Simulation summary

According to DD-PBE0 + transition-state theory with r²SCAN prefactors, H at an interstitial site in low-density amorphous InGaZnO4, ρ = 5.53 g cm⁻³ (model 7 (168 atoms/cell)) (remark: a learned potential made the glass; the activation energy is too high, to judge by measurements) has a log10 D_eff [cm²/s] (T = 100 °C, EF = CBM, trapping at q = -1) of -21.9, a log10 D_eff [cm²/s] (T = 200 °C, EF = CBM, trapping at q = -1) of -17.4, a log10 D_eff [cm²/s] (T = 300 °C, EF = CBM, trapping at q = -1) of -14.5 and a log10 D_eff [cm²/s] (T = 400 °C, EF = CBM, trapping at q = -1) of -12.4.
According to HSE06 + transition-state theory with r²SCAN prefactors, interstitial H in amorphous Ga2O3 (180-atom sample no. 8) (remark: a learned potential made the glass; the activation energy is too high, to judge by measurements) has a log₁₀(D / cm² s⁻¹) in charge state +1 at 100 °C of -17.7, a log₁₀(D / cm² s⁻¹) in charge state +1 at 200 °C of -14.3, a log₁₀(D / cm² s⁻¹) in charge state +1 at 300 °C of -12.1 and a log₁₀(D / cm² s⁻¹) in charge state +1 at 400 °C of -10.7.
At the HSE06 + transition-state theory with r²SCAN prefactors level, H in an interstitial position in amorphous In-Ga-Sn-Zn oxide (In:Ga:Sn:Zn = 2:1:1:2) (model 5 (145 atoms/cell)) (remark: a learned potential made the glass; the activation energy is too high, to judge by measurements on In-Ga-Zn oxides) shows a log₁₀(D / cm² s⁻¹) in charge state +1 at 100 °C of -18.5, a log₁₀(D / cm² s⁻¹) in charge state +1 at 200 °C of -14.8, a log₁₀(D / cm² s⁻¹) in charge state +1 at 300 °C of -12.4 and a log₁₀(D / cm² s⁻¹) in charge state +1 at 400 °C of -10.7.
According to DD-PBE0 + transition-state theory with r²SCAN prefactors, interstitial H in amorphous In-Sn-Zn oxide (In:Sn:Zn = 4:1:1) (mean over samples) (remark: a learned potential made the glass; the activation energy is too high, to judge by measurements on In-Ga-Zn oxides) has a log10 D_eff [cm²/s] (T = 100 °C, EF = CBM, trapping at q = -1) of -17.6, a log10 D_eff [cm²/s] (T = 200 °C, EF = CBM, trapping at q = -1) of -14.1, a log10 D_eff [cm²/s] (T = 300 °C, EF = CBM, trapping at q = -1) of -11.8 and a log10 D_eff [cm²/s] (T = 400 °C, EF = CBM, trapping at q = -1) of -10.3.
According to DD-PBE0 + transition-state theory with r²SCAN prefactors, hydrogen interstitial defect in a-Sn-Zn-O, Sn/Zn = 1/1 (model 4 (155 atoms/cell)) (remark: a learned potential made the glass; the activation energy is too high, to judge by measurements on In-Ga-Zn oxides) has a log10 D_eff [cm²/s] (T = 200 °C, EF = CBM, trapping at q = -1) of -14.6.
According to HSE06 (relaxed in HSE06) + transition-state theory with r²SCAN prefactors, hydrogen interstitial defect in a-In-Si-O, In/Si = 5/1 (model 4 (155 atoms/cell)) (remark: a learned potential made the glass; the activation energy is too high, to judge by measurements on In-Ga-Zn oxides) has a log₁₀(D / cm² s⁻¹) in charge state +1 at 100 °C of -19.5, a log₁₀(D / cm² s⁻¹) in charge state +1 at 200 °C of -15.6, a log₁₀(D / cm² s⁻¹) in charge state +1 at 300 °C of -13.1 and a log₁₀(D / cm² s⁻¹) in charge state +1 at 400 °C of -11.3.
At the DD-PBE0 + transition-state theory with r²SCAN prefactors level, interstitial H in amorphous In2O3 (in cells of 150 atoms) (model 2 (150 atoms/cell)) (remark: a learned potential made the glass; the activation energy is too high, to judge by measurements on In-Ga-Zn oxides) shows a log₁₀(D / cm² s⁻¹) in charge state +1 at 100 °C of -20.6, a log₁₀(D / cm² s⁻¹) in charge state +1 at 200 °C of -16.6, a log₁₀(D / cm² s⁻¹) in charge state +1 at 300 °C of -13.9 and a log₁₀(D / cm² s⁻¹) in charge state +1 at 400 °C of -12.1.
At the HSE06 (relaxed in HSE06) + transition-state theory with r²SCAN prefactors level, interstitial hydrogen in amorphous indium silicon zinc oxide (In:Si:Zn = 3:1:2) (mean across samples) (remark: a learned potential made the glass; the activation energy is too high, to judge by measurements on In-Ga-Zn oxides) shows a log₁₀(D / cm² s⁻¹) in charge state +1 at 100 °C of -17.5, a log₁₀(D / cm² s⁻¹) in charge state +1 at 200 °C of -14.1, a log₁₀(D / cm² s⁻¹) in charge state +1 at 300 °C of -11.9 and a log₁₀(D / cm² s⁻¹) in charge state +1 at 400 °C of -10.4.
At the HISS + transition-state theory with r²SCAN prefactors level, oxygen vacancy in amorphous In–Ga–Zn–O (In:Ga:Zn = 2:1:1) (model 7 (171 atoms/cell)) (remark: a learned potential made the glass; not checked against measurements; corrected for the glass's own relaxation) shows a log10 D_eff [cm²/s] (T = 100 °C, EF = CBM, trapping at q = 0) of -21.4, a log10 D_eff [cm²/s] (T = 200 °C, EF = CBM, trapping at q = 0) of -17.0, a log10 D_eff [cm²/s] (T = 300 °C, EF = CBM, trapping at q = 0) of -14.1 and a log10 D_eff [cm²/s] (T = 400 °C, EF = CBM, trapping at q = 0) of -12.2.
At the r²SCAN + transition-state theory level, hydrogen interstitial defect in a-In-Ti-O, In/Ti = 5/1 (model 6 (155 atoms/cell)) (remark: a learned potential made the glass; the activation energy is too high, to judge by measurements on In-Ga-Zn oxides) shows a log₁₀(D / cm² s⁻¹) in charge state +1 at 100 °C of -19.5, a log₁₀(D / cm² s⁻¹) in charge state +1 at 200 °C of -15.7, a log₁₀(D / cm² s⁻¹) in charge state +1 at 300 °C of -13.3 and a log₁₀(D / cm² s⁻¹) in charge state +1 at 400 °C of -11.6.